| crystal | space group | method | computed optical absorption onset relative to Eg [eV] | energy at which direct absorption first reaches 10 per micrometre [eV] | direct absorption coefficient at 589 nm [per μm] | ideal solar cell efficiency for a 0.5 μm thick absorber with direct absorption only [%] |
|---|---|---|---|---|---|---|
| NaRhF6 | C2/m | r²SCAN shifted to the HSE06 gap | 0.06 | 2.04 | 20 | 9.4 |
| Rb2Cu2US4 | C2/m | r²SCAN shifted to the HSE06 gap | 0.42 | 2.63 | 0.00 | 11.0 |